According to DD-RSH-CAM, Ge on the Se site (Ge_Se) in MgZnSe₂ in P-4m2 (ordered phase of the alloy) has a (−/2−) CTL above the VBM of 3.45 eV and a (−/2−) CTL below the CBM of 0.30 eV.
At the HSE06 hybrid DFT level, C on Sr's site in Aurivillius-phase SrBi2Ta2O9 in Cmc21 (remark: the host's gap is unsure) shows a (2+/0) CTL above the VBM of 3.48 eV and a (2+/0) CTL below the CBM of 0.27 eV.
According to DD-r2SCAN, N on the O site adjacent to Li on the Zn site (N_O–Li_Zn) in IGZO in P2/m (cation-ordered structure, O site coordinated by 2 Ga + 2 Zn, average distance 1.99 Å, total magnetic moment 1 μB for q = +3 and 2 μB for q = +2, metastable configuration for q = +2) (remark: one charge is never the lowest (negative U)) has a (3+/2+) CTL above the VBM of 3.02 eV and a (3+/2+) CTL below the CBM of 1.06 eV.
According to HSE06 hybrid DFT, S on the O site adjacent to In on the Hf site (S_O–In_Hf) in monoclinic hafnium oxide (charge-state-specific ground-state geometry) (remark: not checked against measurements) has a (+/−) CTL above the VBM of 2.20 eV, a pressure coefficient of the (+1/-1) transition level relative to the valence band maximum of -1 meV/GPa and a d[E_C − ε(+1/-1)]/dP of 1 meV/GPa.
At the r2SCAN meta-GGA level, an added Al atom in a-GeS₂ (lowest-energy site per supercell, averaged over supercells) (remark: not checked against measurements; a learned potential made the glass; the guest binds to a flaw of the glass in some cells; charge or spin leaves the guest in some cells; a charge between them is left out, as it didn't stay on the guest; inside a band) shows a (3+/+) CTL above the VBM of -0.60 eV.
At the DD-r2SCAN level, a H interstitial adjacent to W on the Hf site (Hᵢ–W_Hf) in HZO in Pc (total spin moment of 1 μB in the +2 charge state and 2 μB in the +1 charge state, with a metastable structure in the +1 charge state) (remark: the pair isn't bound at some charges) shows a (2+/+) CTL above the VBM of 3.54 eV and a (2+/+) CTL below the CBM of 2.79 eV.
In the lab, InP (F-43m) shows a defect level above the valence band of 0.73 eV (for Rh, single acceptor, substitutional on cation site, hole trap, approximate, deep level transient spectroscopy). At the r2SCAN meta-GGA level, Rh on the In site (Rh_In) in indium phosphide (spin state with total moment 2 μB for defect charge 0 and 3 μB for defect charge -1) (remark: the spin is unsure; this method missed its lab check) shows an acceptor ionization energy (0/−) of 0.69 eV and a (0/−) CTL below the CBM of 0.34 eV.
At the DD-RSH-CAM level, an Al interstitial (Alᵢ) in Zn₄SeS₃ in P-43m (ordered phase of the alloy) (remark: a lower state may be missing; a charge may not be stable; the guest may have taken a host atom's site; this method missed its lab check) shows a (3+/2+) CTL above the VBM of 2.17 eV, a (3+/2+) CTL below the CBM of 1.54 eV, a (2+/+) CTL above the VBM of 2.28 eV and a (2+/+) CTL below the CBM of 1.43 eV.
At the DD-RSH-CAM level, Ba on As's site in α-As2Te3 in C2/m (on the 4i site with 3 Te neighbours at a mean 2.67 Å) (remark: a lower state may be missing; a charge may not be stable; not converged with the cell's size; spin-orbit coupling matters here, and is left out; this method missed its lab check) shows a (+/−) CTL above the VBM of 0.01 eV and a (+/−) CTL below the CBM of 0.60 eV.
At the DD-RSH-CAM level, a N interstitial (Nᵢ) in B1 lead sulfide (remark: a lower state may be missing; spin-orbit coupling matters here, and is left out; a less sure level; this method missed its lab check) shows an acceptor ionization energy (0/−) of 0.06 eV and a (0/−) CTL below the CBM of 0.52 eV.
At the DD-r2SCAN level, La on Hf's site next to a vacancy of O in HfSiO4 in I41/amd (in its lowest form at each charge) (remark: not checked against measurements) shows a (+/−) CTL above the VBM of 4.46 eV, a pressure coefficient of the (+1/-1) transition level relative to the valence band maximum of -4 meV/GPa and a d[E_C − ε(+1/-1)]/dP of 28 meV/GPa.
At the HSE06 hybrid DFT level, C on the Zn site (C_Zn) in zinc selenide (remark: a charge may not be stable; the host's gap may be too narrow) shows a (−/2−) CTL above the VBM of 2.23 eV and a (−/2−) CTL below the CBM of 0.19 eV.
According to DD-r2SCAN, Tc on Al's site in alpha-Al2O3 in R-3c (net spin 2 μB at charge 0 and 1 μB at charge -1) has an acceptor ionization energy (0/−) of 6.55 eV and a (0/−) CTL below the CBM of 3.60 eV.
At the HSE06 hybrid DFT level, Cl on the C site adjacent to As on the Si site (Cl_C–As_Si) in 4H-silicon carbide (on the hexagonal C and hexagonal Si sites, magnetic moment 0 μB in the +2 charge state and 1 μB in the +1 state, metastable configuration at charge +2) (remark: depends on the cell's size) shows a (2+/+) CTL above the VBM of 2.23 eV and a (2+/+) CTL below the CBM of 0.91 eV.
According to HSE06 hybrid DFT, Au adatom on free-standing monolayer BiOCl (remark: a shallow level, mostly set by the cell's size; depends on the cell's size; the same atoms are lower as another defect; one charge is never the lowest in HSE06 (negative U); such values missed their lab check) has a (+/0) CTL above the VBM of 3.61 eV, a donor ionization energy (+/0) of 0.16 eV and a (+1/0) transition level referenced to vacuum of -4.57 eV.
According to DD-r2SCAN, C on the N site adjacent to C on the N site (C_N–C_N) in aluminum nitride (charge-state-specific ground-state geometry) (remark: not checked against measurements) has an acceptor ionization energy (0/−) of 2.22 eV, a pressure coefficient of the (0/-1) transition level relative to the valence band maximum of 15 meV/GPa and a d[E_C − ε(0/-1)]/dP of 29 meV/GPa.
At the HISS level, Hf on Si's site next to Mg on Si's site in β-Si3N4 in P63/m (net spin 1 μB at charge -1 and 0 μB at charge -2) (remark: this method missed its lab check) shows a (−/2−) CTL above the VBM of 2.02 eV and a (−/2−) CTL below the CBM of 4.61 eV.
At the G0W0 from r2SCAN + r2SCAN relaxation energies level, Nb on Zn's site in MgZn3Se4 in P-43m (an ordered alloy) (remark: less sure for a partly filled d or f shell; a charge may not be stable; an unsure finite-size correction; the host's gap may be too narrow; not converged with the cell's size; not checked against measurements) shows a (3+/2+) CTL above the VBM of 0.49 eV.
At the HISS level, a F interstitial adjacent to N on the O site (Fᵢ–N_O) in quartz (silica) in P3₂21 (spin state with total moment 0 μB for defect charge 0 and 1 μB for defect charge -1) (remark: this method missed its lab check) shows an acceptor ionization energy (0/−) of 5.16 eV and a (0/−) CTL below the CBM of 3.81 eV.
According to G0W0 from r2SCAN + r2SCAN relaxation energies, Pd on the Ge site (Pd_Ge) in tetragonal germanium dioxide (remark: less sure for a partly filled d or f shell; the host's gap may be too narrow; not converged with the cell's size; not checked against measurements) has an acceptor ionization energy (0/−) of 3.40 eV.
At the HSE06 hybrid DFT level, Cd on the Al site (Cd_Al) in YAl₃N₄ in Cm (alloy with ordered site occupancy, 2a crystallographic site with 4 adjacent nitrogen atoms, 1.96 Å away on average) (remark: the host's gap may be too narrow; not checked against measurements) shows an acceptor ionization energy (0/−) of 0.64 eV and a (0/−) CTL below the CBM of 3.09 eV.